DFT results

Within r²SCAN, ordered WGe0.75Si1.25 in Cm, monoclinic (under biaxial strain of +2.4% in the (010) plane) is found to have a cell volume per atom of 14.6 A^3/atom. Cu2ZnGaTe4 in Fmm2, orthorhombic was studied in PBEsol, where its cell volume per atom equals 26.3 A^3/atom. Within r²SCAN, copper(I) cyanide in P6mm, hexagonal (under biaxial strain of +1.2% in the (11-20) plane) is found to have a theoretical bandgap energy of 1.38 eV. SnPtS4 in P-4m2, tetragonal was studied in PBEsol, where its effective mass of electrons equals 0.55 m0. Within SevenNet-l3i5 (machine-learned potential), KLaO2 in P63/mmc is found to have a polycrystalline shear modulus in the Voigt-Reuss-Hill approximation of 31.09 GPa, a VRH Young's modulus of 80.82 GPa, an elastic stiffness constant C11 of 150.1 GPa, an elastic stiffness constant C12 of 57.78 GPa, an elastic stiffness constant C13 of 27.53 GPa and an elastic stiffness constant C33 of 100.8 GPa. NaScTe2 in R-3m, rhombohedral was studied in r²SCAN (remark: without LO-TO splitting), where its highest Γ-point phonon frequency equals 246 cm⁻¹. As measured, BaBiO3 (orthorhombic) at ambient pressure has a density of 7.88 g/cm³. barium bismuthate in Pm-3m, cubic (at p = 4 GPa) was studied in r²SCAN, where its cell parameter a equals 4.330 angstrom, its density ρ equals 8.065 g/cm³, its average nearest-neighbor distance ⟨dNN⟩ equals 2.344 angstrom, its minimum first-shell distance around O equals 2.165 angstrom, its maximum distance from O to its first-shell neighbors equals 2.165 angstrom and its ΔV/V equals -3.019 %. Zr6GaAl in P-6m2 was studied in PBEsol, where its DOS near EF (about ±0.2 eV) equals 0.836 states/eV per atom. Within MS0, SnCd3STe3 in P3m1, trigonal (under biaxial strain of -1.6% in the (11-20) plane) is found to have a theoretical bandgap energy of 0.00 eV. In the lab, unstrained BP (zincblende, F-43m) shows an electron mass of 0.67 m_e (300 K). Within r²SCAN, wurtzite BP in P63mc (+2.25% shear strain between [1-100] and [11-20]) is found to have an effective mass of electrons of 0.31 m0. ZrSnS2Te2 in P-3m1, trigonal was studied in BEEF-vdW, where its polycrystalline shear modulus in the Voigt-Reuss-Hill approximation equals 8.75 GPa, its VRH Young's modulus equals 22.52 GPa, its elastic stiffness constant C11 equals 69.51 GPa, its elastic stiffness constant C12 equals 22.11 GPa, its elastic stiffness constant C13 equals 2.88 GPa and its elastic stiffness constant C33 equals 14.28 GPa. FeCo3Si2 in C2/m (at 5 GPa) was studied in r²SCAN, where its DOS near EF (about ±0.2 eV) equals 0.662 states/eV per atom, its DOS spin polarization near EF equals -52.28 % and its maximum site-projected spin moment equals 2.869 μ_B.